First-principles data

MgCoNi3O8 [R-3m], biaxial ε∥ = +1.5%, (11-20) plane | r²SCAN | out-of-plane strain ε⊥ for the (11-20) orientation: -0.681 %